DFT results

formula, symmetry, method, mass that the first step gives off as S [%]
LiSc5S8, C2/m, r²SCAN, 4.6
Ra2PbSn2S5, P-1, r2SCAN+rVV10, 6.1
Ca2Y2S5, P4/m, r2SCAN+rVV10, 3.4
ordered In0.75Ga0.25S, P-6m2, r²SCAN, 17.7